Simulation summary

- Sc<sub>3</sub>Hf<sub>3</sub>MnTeSe (P-6, No. 174), alternating spin-up and spin-down (10-10) planes: HSE06 hybrid DFT average DOS within approximately ±0.4 eV of the Fermi level 0.493 states/eV per atom, highest spin moment of any atom 2.674 Bohr magnetons
- Pt<sub>3</sub>PdSe<sub>8</sub> (R-3m, No. 166): r²SCAN+D3(BJ) average DOS within approximately ±0.4 eV of the Fermi level 0.131 states/eV per atom
- C18H8N4Se2 (C2/m), at 1 GPa: PBEsol+D3(BJ) average DOS within approximately ±0.4 eV of the Fermi level 0.179 states/eV per atom
- TiV<sub>3</sub>SSe<sub>7</sub> (Pm, No. 6): OFR2 average DOS within approximately ±0.4 eV of the Fermi level 0.345 states/eV per atom, spin polarization near the Fermi level 33.27 %, highest spin moment of any atom 1.024 Bohr magnetons
- Pt8Cu3AgGa4 (Immm), at 5 GPa: MS-B86bl average DOS within approximately ±0.4 eV of the Fermi level 0.260 states/eV per atom
- NbTi2SnS8 (P3m1): DFT-LDA average DOS within approximately ±0.4 eV of the Fermi level 0.334 states/eV per atom
- CrRh<sub>2</sub>Pb (I4/mmm, No. 139), keeping the CrRh<sub>2</sub>Sn lattice: DFT-LDA average DOS within approximately ±0.4 eV of the Fermi level 0.589 states/eV per atom, highest spin moment of any atom 2.390 Bohr magnetons
- Pt<sub>3</sub>Pd<sub>2</sub>In (Fddd, No. 70), -3% (001) biaxial strain, out-of-plane dimension fixed: TASK average DOS within approximately ±0.4 eV of the Fermi level 0.717 states/eV per atom
- NbRu<sub>5</sub>CoAl<sub>5</sub> (I-4m2, No. 119), under an applied pressure of 12 GPa: r²SCAN+rVV10 average DOS within approximately ±0.4 eV of the Fermi level 0.488 states/eV per atom
- Ru<sub>4</sub>FeAl<sub>3</sub> (P4/mmm, No. 123), ε_[001] = -2.25%, uniaxial: r²SCAN+SOC average DOS within approximately ±0.4 eV of the Fermi level 0.618 states/eV per atom, highest spin moment of any atom 2.763 Bohr magnetons, max. abs. orbital moment on a single atom 0.054 Bohr magnetons
- V<sub>10</sub>Fe (C2/m, No. 12): r²SCAN+rVV10 average DOS within approximately ±0.4 eV of the Fermi level 1.224 states/eV per atom
- NbMo<sub>2</sub>CrN<sub>4</sub> (P3m1, No. 156), P3m1-type order, 9% pairs of dissimilar atoms: DFT (PBEsol) average DOS within approximately ±0.4 eV of the Fermi level 0.545 states/eV per atom